Calculated properties

ωB97M-V/C-PCM//B3LYP-D4 run on F⁻ attack on an YF2(H2O)-OY(OH)2(H2O) cluster representing Y2O3 with Y–O bond rupture in aqueous medium, with 3 extra explicit water molecules and 1 M etchant, route where the new group first attaches to the metal (remark: this method missed its lab check; the change with temperature is unreliable; the metal has fewer neighbors than in many solids, so may react far more easily than its film; the metal may hold too few waters; ωB97M-V's barriers on metals are below measured ones; forms with a further bridge, which can be much lower, were left out) finished: log10 of the Eyring rate per bond in s⁻¹ (80 °C, 1 mol/L of etchant) = 4.8
LC-ωPBE-D3(BJ)/SMD//B3LYP-D4 run on the aqueous cleavage of the Ge-Ge bond of Ge(OH)F2-GeH3 (a cluster model of germanium) by HF2⁻, 3 further explicit waters, etchant at 1 mol/L, associative path (remark: this method missed its lab check; the change with temperature is unreliable; B3LYP-D4 and ωB97M-V disagree, so the saddle may be misplaced; ωB97M-V's barriers for Ge and SiGe are far above those from measured etch rates) finished: log10 of the Eyring rate per bond in s⁻¹ (80 °C, 1 mol/L of etchant) = -12.3
PBE0-D3(BJ)/SMD//B3LYP-D4 run on neutral aqueous hydrolysis of SiF3–OSi(OH)3 (a cluster mimicking SiO2) at the Si–O bond, no additional explicit waters, 1 M etchant, associative pathway (remark: this method missed its lab check; the change with temperature is unreliable) finished: log10 of the Eyring rate per bond in s⁻¹ (80 °C, in pure water) = -4.6, log10 of the Eyring rate per bond in s⁻¹ (160 °C, in pure water) = -2.3
LC-ωPBE-D3(BJ)/SMD//B3LYP-D4 run on aqueous cleavage of the Si-H bond of Si(OH)3-H by F⁻ with NH4⁺, reactants plus 3 explicit H2O, preformed etchant complex conc. 1 M, associative mechanism (remark: this method missed its lab check; the change with temperature is unreliable) finished: log10 of the Eyring rate per bond in s⁻¹ (80 °C, 1 mol/L of preassociated etchant) = -0.9
PBE0-D3(BJ)/SMD//B3LYP-D4 run on Sn-O scission by H3PO4(aq) in Sn(CH3)2(OH)-OSn(OH)2CH3 (Sn-oxo resist cluster model), with 3 extra explicit water molecules and 1 M etchant, route where the new group first attaches to the metal (remark: this method missed its lab check; the change with temperature is unreliable; rough, as its top isn't a saddle; the metal has fewer neighbors than in many solids, so may react far more easily than its film; the metal may hold too few waters; ωB97M-V's barriers on metals are below measured ones; forms with a further bridge, which can be much lower, were left out) finished: log10 of the Eyring rate per bond in s⁻¹ (80 °C, 1 mol/L of etchant) = 8.4, log10 of the Eyring rate per bond in s⁻¹ (160 °C, 1 mol/L of etchant) = 9.5
PBE0-D3(BJ)/SMD//B3LYP-D4 run on OH⁻-induced rupture of the Ge–Ge bond in the model germanium cluster Ge(GeH3)2(OH)-GeH3 in water with N(CH3)4⁺ present, with 3 extra waters treated explicitly, 1 mol L⁻¹ preassembled etchant, direct pathway involving no adduct (remark: this method missed its lab check; the change with temperature is unreliable; ωB97M-V's barriers for Ge and SiGe are far above those from measured etch rates) finished: log10 of the Eyring rate per bond in s⁻¹ (80 °C, 1 mol/L of preassociated etchant) = 0.2
ωB97M-V/C-PCM//B3LYP-D4 run on aqueous cleavage of the Si-O bond of Si(OH)3-OPO(OH)2 (a cluster model of phosphosilicate glass) by HO2⁻ (keeping its O-O bond), 3 additional explicit water molecules, 1 M etchant, associative mechanism (remark: this method missed its lab check; the change with temperature is unreliable) finished: log10 of the Eyring rate per bond in s⁻¹ (80 °C, 1 mol/L of etchant) = 2.3
ωB97M-V/C-PCM//B3LYP-D4 run on Al-N bond cleavage in Al(OH)2(H2O)-NHAl(OH)2(H2O) by (COOH)2(aq), with Al(OH)2(H2O)-NHAl(OH)2(H2O) as a model cluster for AlN, with 3 extra explicit water molecules and 1 M etchant, route where the new group first attaches to the metal (remark: this method missed its lab check; the change with temperature is unreliable; the metal has fewer neighbors than in many solids, so may react far more easily than its film; the metal may hold too few waters; ωB97M-V's barriers on metals are below measured ones; forms with a further bridge, which can be much lower, were left out) finished: log10 of the Eyring rate per bond in s⁻¹ (80 °C, 1 mol/L of etchant) = 2.5